[r2SCAN] KPt3Ga2 (No. 191): bulk modulus = 127 GPa
[r2SCAN] Sr10Ca2Ga4Al10O32Te(100) (No. 82) (remark: perhaps lowered by a distortion): surface energy = 1.45 J/m²
[r2SCAN] La3Y2Hf5N10 (No. 12): density = 9.81 g/cm³, energy above competing phases = 20 meV/atom, cohesive energy = 6.83 eV/atom, states at Fermi level = 0.24 per eV per atom
[r2SCAN, harmonic] CaYNi4 (No. 216): lowest optical phonon at Γ (negative if imaginary) by r2SCAN = 140 cm⁻¹, highest phonon at Γ without the LO shift by r2SCAN = 244 cm⁻¹, lowest phonon among the waves that double the cell (negative if imaginary) by r2SCAN = 84 cm⁻¹, most imaginary phonon (negative, or 0 if there is none) by r2SCAN = 0 cm⁻¹, top of the phonon spectrum by r2SCAN = 244 cm⁻¹, mean phonon frequency by r2SCAN = 167 cm⁻¹
[r2SCAN] Ti3W4C7 (No. 194): resistivity times mean free path = 62.3 10⁻¹⁶ Ω m², resistivity times mean free path, along the best axis = 42.0 10⁻¹⁶ Ω m², spin polarisation of the current, negative for the minority spin = 0.00 %
[r2SCAN] Zr2Zn3 (No. 139): bulk modulus = 105 GPa
[r2SCAN+rVV10] SiC2H3F3(010) (No. 28): ionization potential = 8.48 eV
[r2SCAN+rVV10] Na2Zn7Sn2As8 (No. 59): shear modulus = 31 GPa, Young's modulus = 80 GPa
[r2SCAN] Rb2BeO2 (No. 14): shear modulus = 10 GPa, Young's modulus = 29 GPa
[r2SCAN] CoNiB (P4/mbm): volume = 8.6 Å³ per atom
[r2SCAN] YPd(101) (No. 62): surface energy = 1.15 J/m²
[r2SCAN+U] LiGdMg2Mo6O16 (P3m1): density = 5.32 g/cm³, energy above competing phases = 89 meV/atom
[r2SCAN+rVV10] TaSeS (R3m) (remark: the magnetic order is undecided): net magnetic moment = 0.24 μB per atom
[r2SCAN+U] NiCr2O7 (No. 205): net magnetic moment = 0.00 μB per atom
[r2SCAN] AgGeF5 (No. 15): formation energy = -2.25 eV per atom
[r2SCAN] Ti3AlGeSi4(151) (No. 63): surface energy = 1.68 J/m²
[r2SCAN] CaLa2O3(CO3) (No. 189): net magnetic moment = 0.00 μB per atom
[r2SCAN+U] Gd3CuO6 (No. 2): volume = 13.4 Å³ per atom
[the study of doping limits (r2SCAN+rVV10, against HSE06's band edges)] BaSrCuH4F (No. 40): n-type doping limit below the conduction-band bottom = 1.11 eV
[r2SCAN] tetragonal Pt3Al(102) (No. 127): work function = 5.02 eV
[r2SCAN] ZrCu2Zn3(11-20) (No. 191): work function = 4.27 eV
[r2SCAN, at 0 K, by one route] SrHf2O5 (Amm2): spontaneous polarisation = 7.9 μC/cm²
[r2SCAN+rVV10] SrEr2Te4 (No. 10): energy of a vacancy of Te in a face = 4.12 eV
[PBEsol] Hf4ReZn3 (No. 47): net magnetic moment = 0.00 μB per atom